crystal	case	theory	remark	result
O vacancy with added NH near the interface of SiO2 on the polar faces of 4H-SiC	0.7 Å from interface 2 on the amorphous SiO₂ side, C-face (0001̄) 4H-SiC/SiO₂ interface	HSE06	one site in one model; a metastable level; its rebonding leaves an atom further out short of a bond; this method missed its lab check	thermodynamic charge-state transition energy (-1/-2) measured from the valence band top of 4H-SiC 2.98 eV
vacancy on the C site near the Al₂O₃-on-4H-SiC(0001) interface	SiC side of interface 1 between Si-face 4H-SiC(0001) and Al₂O₃, depth 1.4 Å, site with bonds to 4 Si	HSE06	one site in one model; the defect moves or rebonds away from this site; this method missed its lab check	thermodynamic charge-state transition energy (+2/0) measured from the valence band top of 4H-SiC 1.96 eV; depth of the +2/0 charge transition level below the conduction band edge of 4H-SiC 1.17 eV; thermodynamic transition level ε(+2/0) relative to the valence band maximum of amorphous Al₂O₃ 3.55 eV; trap depth below the conduction band of amorphous Al₂O₃, +2/0 transition 1.89 eV